DFT results

We ran CCSD(T)//ωB97X-D3(BJ) on gaseous TaH2Cl (name: chlorodihydridotantalum) (remark: not checked against measurements) and found that its vertical ionisation energy (VIE) is 8.02 eV, its adiabatic ionization energy is 7.76 eV and its EA_v is 0.90 eV.

When a Si atom (bonded to 3 Si at 2.35 to 2.42 Å; 0.0 Å from the defect's centre; 0.4 Å into the Si from the Si/SiO2 interface at the channel's lower face) at a Si dangling bond (backed by three Si) (charge -1; 0.4 Å into the Si from the Si/SiO2 interface at the channel's lower face) in a stack of Hf0.5Zr0.5O2/SiO2 (IL)/Si(001) is calculated with HSE06 ΔSCF (remark: atoms' shifts narrowly missed their lab check; one small model of the interface; the frozen core made Si's shifts 12% too large in test molecules), the change in the same atom's Si 2p binding energy on introducing the defect is -1.45 eV.

When interstitial Si in trigonal Te in P3121 (with the pure elements as reservoirs) is calculated with DFT-HSE06 (remark: an unsure finite-size correction; a lower state may be missing; not checked against measurements), the midgap formation energy is 2.01 eV, the stable charge state q at midgap EF is 0.00 e, the defect formation energy at the valence band maximum (q = +2) is 1.65 eV, the defect formation energy at the valence band maximum (q = +1) is 1.79 eV, the defect formation energy at the valence band maximum (q = 0) is 2.01 eV and the defect formation energy at the valence band maximum (q = -2) is 3.36 eV.

We ran ωB97M-V//ωB97X-D3(BJ) on the gas-phase ion-pair formation e⁻ + GeHFCl2 → GeHCl2⁺ + F⁻ + e⁻ (remark: not checked against measurements) and found that its Eth (thermochemical, 0 K) is 10.07 eV.